First-principles data

## GeSi2O6 [C222], -1% biaxial strain in the (100) plane
optB88-vdW results
remark: doubtful
directional harmonic mean hole mass ⟨1/mh*⟩⁻¹: 2.829 m_e